Computed values

Compound  Space group  Theory  Position of the strongest infrared absorption band [cm-1]  Integrated molar absorption coefficient of the strongest IR band [km/mol]  Total infrared intensity [km/mol]  Highest longitudinal-optic (LO) polar mode frequency [cm-1]
kesterite Ag2ZnSiSe4  -  r2SCAN  395  769  1672  413
BaMg2Bi2  P-3m1  r2SCAN+rVV10 and r2SCAN  193  674  1132  246